First-principles data

Task: estimate the r²SCAN+rVV10 result for a freestanding ZrO2 membrane with (010) faces and 6 cation layers, derived from the polar oIII polymorph (Pca2_1) (polar c axis, bare surfaces) (remark: not checked against measurements).
Answer: average bond length in cation layer 1 from the surface (averaged over both surfaces) 2.088 Å, average bond length in cation layer 2 from the surface (averaged over both surfaces) 2.146 Å and average bond length in cation layer 3 from the surface (averaged over both surfaces) 2.154 Å

Q: What does r²SCAN+rVV10 give for a suspended 4-cation-layer-thick membrane cut parallel to the (011) plane of polar orthorhombic HfO2 (Pmn2_1) (surfaces labeled by the direction of P in the as-cut film, nothing adsorbed, axes of the 3.4 × 5.1 × 3.8 Å cell) (remark: not checked against measurements; the film left that phase as it relaxed, and what it became depends on the search)?
A: The average bond length d_avg in cation layer 1 counted from the face on the positive side of the polarization is 2.106 Å, the average bond length d_avg in cation layer 2 counted from the face on the positive side of the polarization is 2.121 Å, the average bond length d_avg in cation layer 3 counted from the face on the positive side of the polarization is 2.121 Å and the average bond length d_avg in cation layer 4 counted from the face on the positive side of the polarization is 2.106 Å.

Q: What does r²SCAN+rVV10 give for an M-phase (P21/c) Hf0.5Zr0.5O2 (100) film with 6 layers of metal ions and vacuum on both sides (ordering: alternating Hf/Zr planes, surface substitution: O → 2 Cl, substitutions per face per cell: 1, cell area: 27 Å²) (remark: not checked against measurements)?
A: The average bond length in cation layer 1 from the surface (averaged over both surfaces) is 2.194 Å, the average bond length in cation layer 2 from the surface (averaged over both surfaces) is 2.134 Å and the average bond length in cation layer 3 from the surface (averaged over both surfaces) is 2.134 Å.